Simulation summary

| crystal | symmetry | theory | modulus of rigidity (G) [GPa] | modulus of elasticity [GPa] | Poisson ratio (ν) | mass density [g/cm³] | bulk modulus [GPa] | A^U |
|---|---|---|---|---|---|---|---|---|
| CdGaSbSe | R3m, #160 | r²SCAN+rVV10 | 24.4 | 63.7 | 0.30 | 5.59 | 54.3 | 0.77 |